A Zn atom (neighbours O at 2.01, 2.04, 2.10 and 2.10 Å; H at 1.84 and 2.00 Å; nearest metal In at 2.97 Å; 1.84 Å from the defect) at an O vacancy holding two H (charge 0; as two H on metals; the missing O was bonded to 2 In, 1 Ga and 1 Zn; nearest metals Zn at 2.0 Å, Ga at 2.4 Å, In at 2.5 Å, In at 2.5 Å and Ga at 3.3 Å) in a-InGaZnO4 (low density, 4.75 g/cc) was studied in LAK on r2SCAN geometries (remark: such values missed their lab check; a learned potential made the glass; the sign means little, as η is near 1), where its C_Q (e²qQ/h) of ⁶⁷Zn equals 8.8 MHz and its asymmetry parameter η of the electric field gradient tensor equals 0.93.
Substitutional Y on the Hf site (Y_Hf) in 1T-HfS2 (space group P-3m1) was studied in DD-RSH-CAM + a hydrogenic model with r2SCAN's band mass (remark: this method missed its lab check), where its (0/1-) thermodynamic transition level above the valence band edge equals 0.03 eV and its (0/1-) thermodynamic transition level below the conduction band edge equals 2.02 eV.
F on a lattice site (F_C) in C (space group Fd-3m) (lowest formation energy configuration for each q) was studied in DD-r2SCAN, where its minimum principal component of the elastic dipole tensor, charge state -1, Fermi level at the valence band maximum (positive for expansion) equals 15.8 eV, its intermediate principal double-force moment of the defect (elastic dipole, positive = expansive), charge -1, Fermi level at the top of the valence band equals 15.8 eV and its highest principal component of the elastic dipole tensor, P_max (charge state -1, Fermi level at the valence band maximum, positive for expansion of the host) equals 32.0 eV.
Within r2SCAN+rVV10, free-standing wz-ZnO(10-10) (bulk space group P6_3mc, thickness of 6 cation layers) (biaxial strain ε = +2%, bare surfaces) (remark: not checked against measurements) is found to have a γ_surf (mean of both faces, relative to the equally strained crystal) of 1.19 J/m^2, an energy relative to the bulk wurtzite (P63mc) phase without strain of 227.7 meV per cation, an energy of the equally strained crystal that it was cut from relative to the bulk wurtzite (P63mc) phase without strain of 11.2 meV per cation and a magnitude of the vacuum potential step across the slab of 0.01 eV.